Compound; System; Theory; Remark; Computed zone-center band gap of the bare supercell before adding the molecule [eV]; Computed Γ-point band gap of the supercell in the pre-reaction complex [eV]; Computed zone-centre energy gap of the cell at the reaction's saddle point [eV]; Computed Γ–Γ gap of the periodic cell in the product configuration [eV]
hydrogenated amorphous SiCN with 39 atomic percent hydrogen (simulated as Si36N22C28H54); reaction Si-C + HF → Si-F + H-C of one molecule with one Si-C bond, at one 1.85 Å bond picked as typical, with the attacked Si bonded to 1 H, 1 N and 2 C, and the leaving C to 1 H and 3 Si at angles of 106°, 110° and 116° to the bond; r2SCAN+rVV10; the glass is a bond-switching model; 4.08; 4.12; 4.03; 4.09